Simulation summary

TiSHCl in R3m, under biaxial strain of +1.6% in the (0001) plane, other dimensions fixed | r2SCAN+D3(BJ) | hole mass (harmonic mean over directions) 1.189 m_e | energy relative to the unstrained cell 5.598 meV/atom | mean in-plane stress, positive in tension 3.718 GPa
MoTa2Nb4 in C2/m | r2SCAN | shortest distance from Ta to its first shell of neighbours 2.761 Å | longest distance from Ta to its first shell of neighbours 3.356 Å
ZnCdHg3S2Te3 in Pm, biaxially strained by +0.5% in the (001) plane | Stillinger-Weber (force field) | energy relative to the unstrained cell 0.359 meV/atom | mean in-plane stress, positive in tension 0.402 GPa
Ba2CaB6O12 in R-3 | mBJ | onset of strong absorption (10 per μm) 8.521 eV | reflectance at 589 nm 4.895 % | refractive index at 589 nm 1.568 | extinction coefficient at 589 nm 0.000 | refractive index at 193 nm 1.716 | extinction coefficient at 193 nm 0.000
In2TiBr2I4 in C2/m, on the lattice of In2ZrBr2I4 | HSE06 | mean distance to the nearest neighbour 2.808 Å | mean distance from the Ti site to its 6 nearest neighbours 2.669 Å
Ga2S2Te in I4_1md, uniaxial strain ε = -0.5% along [100] | HSE06 (remark: doubtful: the cell may not be fully relaxed) | mean distance to the nearest neighbour 2.349 Å | shortest distance from Ga to its first shell of neighbours 2.297 Å | longest distance from Ga to its first shell of neighbours 2.560 Å | mean transverse strain 0.192 %
Pt2In in Fm-3m, P = 15 GPa | SCAN+rVV10 | density of states within about 0.2 eV of the Fermi level 0.327 states/eV per atom | mean Fermi velocity 9.446 10⁵ m/s | enthalpy relative to the P63/mmc structure 438.8 meV/atom
C10H8N2O2Se in P-1 | HSE06+D3(BJ) | formation energy -0.02 eV/atom
In4GaSb2As3 in Cm | r2SCAN | density 5.551 g/cm³ | mean distance to the nearest neighbour 2.613 Å | lattice constant a 22.76 Å | lattice constant b 4.387 Å | lattice constant c 6.206 Å | β of the conventional cell 105.7 °
orthorhombic KCN in Pmmn | LDA | elastic Debye temperature 243.7 K [measured: KCN (NaCl structure, Fm-3m): Debye temperature 123 K (from elastic constants, from measured elastic constants)]
LaMnPtGe2 in I-4m2, biaxially strained by -2% in the (001) plane | r2SCAN | density of states within about 0.4 eV of the Fermi level 0.387 states/eV per atom | largest spin moment on one atom 3.926 μB | energy relative to the unstrained cell 9.070 meV/atom | mean in-plane stress, positive in tension -3.837 GPa
Fe3Se3S in R-3m | r2SCAN | density 5.369 g/cm³ | mean distance to the nearest neighbour 2.370 Å | lattice constant a 7.234 Å | lattice constant c 17.87 Å | mean distance from the Fe site to its first shell of neighbours 2.458 Å